Computed values

| Compound | Symmetry | Method | Result |
|---|---|---|---|
| ThOHCl | R-3m | SevenNet-0+D3(BJ) (machine-learned potential) | cell volume per atom 16.5 Å3/atom |
| Pd2VMg | P4/mmm | HISS | calculated band gap 0.00 eV |
| CuAgY | I4mm | PET-OMAD-S (machine-learned potential) | cell volume per atom 18.8 Å3/atom |
| Mg2Cd2STe2Se | Amm2 | MS0 | cell volume per atom 29.8 Å3/atom |